rhombohedral Pb3Ta4O13 (#160), element: Pb by PBEsol, harmonic → DFT-PBEsol per-axis ⟨u²⟩^(1/2) of Pb at T = 298 K 0.119 Å